Simulation summary

Crystal & Symmetry & Functional & Mass density [g/cm3] & E$_{hull}$ (compound itself excluded from the hull) [meV per atom] \\
\hline
TlCa16Si7O31F & Pm & PBE0 & 3.28 & 38 \\